hexagonal Hf$_2$InN (space group P6$_3$/mmc), neutral native In interstitial, 32-atom cell | GGA-PBEsol | density of states N(E) averaged over approximately E$_F$ ± 0.4 eV 0.352 states/eV per atom
Sc3Cu2Al (space group P4/mmm) | rev-vdW-DF2 | density of states N(E) averaged over approximately E$_F$ ± 0.4 eV 0.779 states/eV per atom
orthorhombic ScZnVO$_4$ (space group Imma) | v2-sregTM | density of states N(E) averaged over approximately E$_F$ ± 0.4 eV 0.255 states/eV per atom | spin polarization near the Fermi level 99.44 % | maximum spin magnetic moment on a single atom 1.752 Bohr magnetons
Co3Al4 (space group R3m), Ni substituting for Co (site 3 of 3), 16.7% Ni | optPBE-vdW | density of states N(E) averaged over approximately E$_F$ ± 0.4 eV 0.757 states/eV per atom | spin polarization near the Fermi level -32.43 % | net spin magnetic moment per cell 5.076 Bohr magnetons | maximum spin magnetic moment on a single atom 1.303 Bohr magnetons
BV2 (space group P-3m1) | SCAN | density of states N(E) averaged over approximately E$_F$ ± 0.4 eV 0.678 states/eV per atom
orthorhombic Ru$_4$SeCl$_9$Br$_2$ (space group Pmm2), far pair | r²SCAN+D3(BJ) | density of states N(E) averaged over approximately E$_F$ ± 0.4 eV 0.625 states/eV per atom | pair association energy (negative favors association) 0.083 eV
FeCoAl (space group P3m1) | HSE | density of states N(E) averaged over approximately E$_F$ ± 0.4 eV 0.398 states/eV per atom | spin polarization near the Fermi level -36.37 % | maximum spin magnetic moment on a single atom 3.108 Bohr magnetons
Zr5Pb3Te (space group P63/mcm), neutral Zr vacancy (8-fold site), 36-atom cell | rev-vdW-DF2 | density of states N(E) averaged over approximately E$_F$ ± 0.4 eV 0.624 states/eV per atom
orthorhombic TiMo$_3$S$_6$Se$_2$ (space group Pmm2), neutral S on the Se site, 24-atom cell | HSE06+D3(BJ) | density of states N(E) averaged over approximately E$_F$ ± 0.4 eV 0.206 states/eV per atom
RhPt4 (space group I4/m) | LDA | density of states N(E) averaged over approximately E$_F$ ± 0.4 eV 1.607 states/eV per atom
orthorhombic Ba$_2$Ga$_3$Si (space group Fmmm), Al substituting for Si, 1 in 4 | r²SCAN | density of states N(E) averaged over approximately E$_F$ ± 0.4 eV 0.461 states/eV per atom
Ta2PdAl3 (space group P63/mmc), neutral Pd-on-Al antisite, 36-atom cell | HSE | density of states N(E) averaged over approximately E$_F$ ± 0.4 eV 0.358 states/eV per atom
tetragonal Ca$_2$Ru$_2$O$_7$ (space group I4$_1$/amd), Pd substituting for Ru, 1 in 8 | r²SCAN+SOC | density of states N(E) averaged over approximately E$_F$ ± 0.4 eV 0.665 states/eV per atom
BaAl2Si2 (space group I4/mmm), neutral Si vacancy, 25-atom cell | HSE03+SOC | density of states N(E) averaged over approximately E$_F$ ± 0.4 eV 0.289 states/eV per atom
tetragonal Pt$_{12}$AuSb$_3$ (space group P4/mmm) | GGA-PBEsol | density of states N(E) averaged over approximately E$_F$ ± 0.4 eV 0.575 states/eV per atom
Hf$_2$TiSe$_2$Te$_4$, neutral Ti on the Te site (next to 3 Hf) in a sheet, 27-atom cell | r²SCAN+SOC | density of states N(E) averaged over approximately E$_F$ ± 0.4 eV 0.532 states/eV per atom
CrB-type TaB, Nb substituting for Ta, 7.14% Nb | GGA-PBEsol | density of states N(E) averaged over approximately E$_F$ ± 0.4 eV 0.211 states/eV per atom
triclinic InAgAs$_2$ (space group P$\bar{1}$) | MS-B86bl | density of states N(E) averaged over approximately E$_F$ ± 0.4 eV 0.289 states/eV per atom
orthorhombic Ti$_3$SiC (space group Cmcm), Zr substituting for Ti (14-fold site), 1 in 18 | HSE | density of states N(E) averaged over approximately E$_F$ ± 0.4 eV 0.437 states/eV per atom
LaYRu2Si2 (space group P4mm), Zr substituting for Y, 1 in 4 | GGA-PBEsol | density of states N(E) averaged over approximately E$_F$ ± 0.4 eV 0.659 states/eV per atom
Hf4AlC2Se (space group P-6m2) | r²SCAN | density of states N(E) averaged over approximately E$_F$ ± 0.4 eV 0.227 states/eV per atom
orthorhombic Y$_5$Ni$_2$As (space group Fmmm), neutral native Y interstitial, 32-atom cell | GGA-PBEsol | density of states N(E) averaged over approximately E$_F$ ± 0.4 eV 0.882 states/eV per atom
Ca2IrPt3Si4 (space group C222) | r²SCAN | density of states N(E) averaged over approximately E$_F$ ± 0.4 eV 0.330 states/eV per atom
Ba2CaZn11 (space group Immm) | GGA-PBEsol (remark: doubtful: the cells may differ in a second way, such as a distortion that only some of them made, so their differences needn't come from the stated change) | density of states N(E) averaged over approximately E$_F$ ± 0.4 eV 0.474 states/eV per atom | G$_H$ 20.55 GPa | Young's modulus E in the Hill approximation 53.29 GPa
InGa7N7As (space group Pm) | GGA-PBEsol | density of states N(E) averaged over approximately E$_F$ ± 0.4 eV 0.074 states/eV per atom
L11 PtCu (space group R$\bar{3}$m), Ge substituting for Pt, 1 in 16 | SG4 | density of states N(E) averaged over approximately E$_F$ ± 0.4 eV 0.531 states/eV per atom
trigonal PtCuAl (space group P$\bar{3}$m1), Ni substituting for Pt, 1 in 12 | GGA-PBEsol | density of states N(E) averaged over approximately E$_F$ ± 0.4 eV 0.359 states/eV per atom
monoclinic Ta$_7$Mo (space group P2/m), W substituting for Ta (site 2 of 4), 1 in 28 | HSEsol | density of states N(E) averaged over approximately E$_F$ ± 0.4 eV 0.902 states/eV per atom
hexagonal Ti$_3$Rh$_2$In$_3$ (space group P$\bar{6}$2m), neutral Ti on the In site, 24-atom cell | HSE12s | density of states N(E) averaged over approximately E$_F$ ± 0.4 eV 0.516 states/eV per atom
tetragonal Ta$_2$Sn (space group I4/mmm), Pb substituting for Ta, 1 in 18 | r²SCAN+SOC | density of states N(E) averaged over approximately E$_F$ ± 0.4 eV 0.477 states/eV per atom
hexagonal PdCu$_6$Zn (space group P$\bar{6}$m2) | r²SCAN+rVV10 | density of states N(E) averaged over approximately E$_F$ ± 0.4 eV 0.315 states/eV per atom
HfCo2NiSi5 (space group P3m1), Ge substituting for Si (site 5 of 5), 1 in 20 | rev-vdW-DF2 | density of states N(E) averaged over approximately E$_F$ ± 0.4 eV 0.382 states/eV per atom